{"formula": "amorphous SiO2 surface with 1.4 free OH/nm²", "case": "etch step (*O)SiF3 + HF(g) + HF(g) → *OH + HF(g) + SiF4(g) (HF breaking the last Si-O back bond, with a second HF as the proton's relay; once the site has reacted with 2 HF), at the silicon atom originally bound to fluorine at 1.56, 1.57 and 1.58 Å and to oxygen at 1.59 Å, with the 1.59 Å bond being cleaved, 1.45 nm² slab model", "xc": "HSE06-D3(BJ)//r2SCAN+rVV10 with a ωB97M-V cluster correction", "remark": "not checked against measurements; one patch of a glass that a learned potential made; one site of one small amorphous model; the surface is metastable, as it has a lower form", "co-adsorption energy of the two reactant molecules (negative if bound) [eV]": -1.11, "E(separated products) − E(separated reactants) [eV]": 0.10, "adsorbed product complex energy with respect to the isolated reactants [eV]": -0.79, "combined desorption energy of the two volatile products [eV]": 0.89}
{"formula": "H interstitial in amorphous In-Al-O (In:Al = 2:1)", "case": "E_F = E_C, 12 sampled sites capable of trapping electrons", "xc": "DFT (r2SCAN)", "remark": "a learned potential made the glass; not checked against measurements", "fraction of sites for which q = +1 is the stable charge state [%]": 100}
{"formula": "ordered GeSe0.25S0.75", "sg": "P-1, No. 2", "case": "calcium atom occupying a germanium lattice site (Ca_{Ge}), ordered alloy, Wyckoff position 2i, CN = 3 (S), d_avg = 2.44 Å, Δμ = 0 relative to the pure elements", "xc": "hybrid DFT (HSE06)", "remark": "not checked against measurements", "midgap formation energy [eV]": -3.59, "energetically most favorable charge state, Fermi level halfway between VBM and CBM [e]": 0.00, "formation energy (charge 0, Fermi level at VBM) [eV]": -3.59}
{"formula": "monoclinic (P21/c) HfO2 with La on 6.25% of the cation sites, compensating vacancies on 1.56% of the O sites and uncompensated vacancies on 1.56% of the O sites", "case": "stress-free, one quasi-random Hf30La2O62 cell", "xc": "DFT-PBEsol", "remark": "not checked against measurements", "relative energy (polar Pca2_1 phase = 0) [meV per formula unit]": -31.5}